Simulation summary

MnNiSi (P2$_1$/m, no. 11) by r2SCAN meta-GGA → mean Bader basin volume (Mn) 10.8 Å³, mean Bader basin volume (Ni) 12.3 Å³, mean Bader basin volume (Si) 13.1 Å³
LuMo$_2$O$_7$F (P2/c, no. 13) by r2SCAN meta-GGA → mean Bader basin volume (Lu) 11.5 Å³, mean Bader basin volume (Mo) 9.4 Å³, mean Bader basin volume (O) 14.9 Å³, mean Bader basin volume (F) 16.8 Å³
BaLaBi$_2$S$_6$ (P2$_1$/c, no. 14) by r²SCAN+rVV10 → mean Bader basin volume (Ba) 26.2 Å³, mean Bader basin volume (La) 20.3 Å³, mean Bader basin volume (Bi) 22.6 Å³, mean Bader basin volume (S) 27.3 Å³
LaMnNiC$_2$ (I-4m2, no. 119) by r2SCAN meta-GGA → mean Bader basin volume (La) 19.8 Å³, mean Bader basin volume (Mn) 9.0 Å³, mean Bader basin volume (Ni) 9.6 Å³, mean Bader basin volume (C) 11.8 Å³